Calculated properties

Compound & Symmetry & System & Theory & Remark & Result \\
\hline
In1 P1 & P4/nmm & freestanding sheet, 4L & LDA & doubtful & density of states at the Fermi level 0.258 states/eV per atom \\
diamond cubic Si & Fd-3m & (111) surface, 12.6 Å film, hydrogen-capped & LDA & - & VBM depth below vacuum 4.86 eV \\
Ag1 Mg1 Ti1 Tl1 & F-43m & - & RPBE & doubtful: it includes the strain energy of another functional's geometry & E_form 0.10 eV per atom \\
InGaAl2P4 & Pm & neutral P-on-Ga antisite, 32-atom cell, from the pure elements & GGA-PBE & doubtful: it includes the strain energy of another functional's geometry & E_f 2.47 eV \\